Simulation summary

crystal & functional & remark & minimum adsorbate–surface I–Si distance [Å] & intramolecular I–I bond length of the adsorbed species [Å] \\
\hline
I2 adsorbate on the Si termination of hexagonal MoSi$_2$(10$\bar{1}$1) & rev-vdW-DF2 & some starts fell apart, so it may be short-lived & 2.62 & 2.96 \\